Computed values

GGA-PBEsol run on SiGe5N8 [Pm], +0.75% uniaxial strain along [001] finished: strain energy = 0.444 meV per atom, σ_uniaxial (tensile > 0) = 1.687 GPa
rigid-ion Morse (force field) run on spinel zinc chromite, +2.4% biaxial strain in the (001) plane (remark: not the ground state) finished: strain energy = 8.810 meV per atom, mean biaxial stress (tension positive) = 5.509 GPa
MACE-MPA-0 (machine-learned potential) run on aluminum nitride, -0.5% biaxial strain in the (10-10) plane finished: strain energy = 0.559 meV per atom, mean biaxial stress (tension positive) = -1.663 GPa
PET-OMat-S (machine-learned potential) run on MoPt [P-6m2], -1% biaxial strain in the (0001) plane finished: strain energy = 3.809 meV per atom, mean biaxial stress (tension positive) = -3.936 GPa